Calculated properties

At the optPBE-vdW level, K2CaHfSe4 (space group P2/m) shows a ΔEf of -1.6 eV atom⁻¹. At the LDA level, VFeCoGe (space group P4mm) shows a ΔEf of -0.2 eV atom⁻¹. According to PET-OMat-S (machine-learned potential), ordered Hg0.5Cd0.5Te (space group R3m) has a ΔEf of -0.3 eV atom⁻¹. According to LAK, Mg4Sb2N (space group I4/mmm) has a ΔEf of -0.4 eV atom⁻¹. At the SCAN level, CaLaN (space group P4/nmm) (remark: doubtful: it includes the strain energy of another functional's geometry) shows a ΔEf of -0.8 eV atom⁻¹. According to rev-vdW-DF2, SnPTe3 (space group R-3) has a ΔEf of 0.1 eV atom⁻¹. According to LDA, HfTiN (space group P4/nmm) has a ΔEf of -1.5 eV atom⁻¹. According to r2SCAN+D3(BJ), ordered VSe1.75S0.25 (space group P3m1) (FM) has a ΔEf of -0.9 eV atom⁻¹. At the SevenNet-l3i5 (machine-learned potential) level, W8Pt (space group I4/mmm) shows a ΔEf of 0.0 eV atom⁻¹. According to LDA, Sn3Cl2Br4 (space group P-3m1) has a ΔEf of -1.1 eV atom⁻¹. According to r²SCAN, PtB (space group R-3m) (remark: doubtful: it includes the strain energy of another functional's geometry) has a ΔEf of -0.2 eV atom⁻¹. According to GGA-PBEsol, Sc4Ir3 (space group R-3m) has a ΔEf of -0.9 eV atom⁻¹. At the r²SCAN level, CrIr2Rh (space group P4/mmm) shows a ΔEf of -0.2 eV atom⁻¹. At the BLYP level, BaSr3Hf4O12 (space group Amm2) (remark: doubtful: it includes the strain energy of another functional's geometry) shows a ΔEf of -3.6 eV atom⁻¹. According to HSE06, LaSc3As4 (space group Cmmm) (remark: doubtful: it includes the strain energy of another functional's geometry) has a ΔEf of -1.6 eV atom⁻¹. At the TM level, VCr5Sn2 (space group P-4m2) (remark: doubtful: it includes the strain energy of another functional's geometry) shows a ΔEf of 0.1 eV atom⁻¹.